Calculations on a neutral As vacancy (site 1 of 2) in In2Al2PAs3 (Amm2) (32-atom cell, from the pure elements) with HSE06 (remark: doubtful: it includes the strain energy of another functional's geometry) yield a formation energy E$_f$ of 3.58 eV.
With PBEsol, we obtain for a neutral C vacancy (site 1 of 3) in Sn$_3$Ge$_8$C$_3$ (Cm) (pure-element reservoirs, 42-atom supercell) a formation energy E$_f$ of -1.38 eV.